crystal, symmetry, functional, "electrons per atom (filled shells, U 6d)", "band centre from the valence band top (filled shells, U 6d) [eV]", "electrons per atom (filled shells, U 5f)", "band centre from the valence band top (filled shells, U 5f) [eV]", "electrons per atom (filled shells, C 2p)", "band centre from the valence band top (filled shells, C 2p) [eV]"
(NH4)4(UO2)2(C2O4)3(SCN)2·2H2O, P-1, r2SCAN+rVV10, 1.7, -4.24, 2.6, -2.27, 1.9, -5.72